Calculated properties

We ran LAK on an As_C center (site 2 of 3) in Si4C3Ge (Cm) (As doping level: 16.7%) and found that its average DOS within approximately ±0.4 eV of the Fermi level is 0.094 states/eV per atom.
When a V_Cu[0] center (site 2 of 3) in CuSnO2 (Pm) (24-site supercell) is calculated with WC (remark: doubtful: the average over energy may be far from the value at the Fermi level itself, and can even change the other way), the average DOS within approximately ±0.4 eV of the Fermi level is 0.414 states/eV per atom.
We ran DFT (PBE) on a neutral Al-on-Ta antisite in Ti2TaAl5 (P4/mmm) (32-atom cell) and found that its average DOS within approximately ±0.4 eV of the Fermi level is 0.523 states/eV per atom.
When the (100) NiPtGe2 surface (Pmn21) (5.4-Å-thick slab) is calculated with DFT (PBEsol), the average DOS within approximately ±0.4 eV of the Fermi level is 0.529 states/eV per atom.
When ordered Ta0.25Nb0.75O2 (Cmmm) is calculated with r2SCAN meta-GGA, the average DOS within approximately ±0.4 eV of the Fermi level is 0.345 states/eV per atom.
We ran r2SCAN meta-GGA on TiMoN2 (P3m1) (remark: doubtful: the average over energy may be far from the value at the Fermi level itself, and can even change the other way) and found that its average DOS within approximately ±0.4 eV of the Fermi level is 0.413 states/eV per atom.
When a V_Si[0] center (site 2 of 4) in TaSiC2 (P3m1) (48-site supercell) is calculated with DFT (PBE), the average DOS within approximately ±0.4 eV of the Fermi level is 0.312 states/eV per atom.
We ran WC on Br substituting for O (next to 2 Ta and 1 W) in TaWO4 (Cmmm) (3.12% Br) and found that its average DOS within approximately ±0.4 eV of the Fermi level is 0.425 states/eV per atom.
When a Sb_Te center (next to 3 Au and 1 In) in InAuTe2 (R3m) (on 1 of 14 sublattice sites) is calculated with DFT-LDA (remark: doubtful), the average DOS within approximately ±0.4 eV of the Fermi level is 0.188 states/eV per atom.
When a B_C center (site 2 of 2) in AlNb6SiC4 (P-6m2) (on 1 of 16 sublattice sites) is calculated with r2SCAN meta-GGA, the average DOS within approximately ±0.4 eV of the Fermi level is 0.354 states/eV per atom.
We ran DFT (PBEsol) on a neutral O vacancy (site 3 of 4) in NbTi3O8 (P2/m) (24-atom cell) (remark: doubtful) and found that its average DOS within approximately ±0.4 eV of the Fermi level is 0.264 states/eV per atom.
When Cu3Au-type InPt3 is calculated with optB88-vdW, the average DOS within approximately ±0.4 eV of the Fermi level is 0.660 states/eV per atom.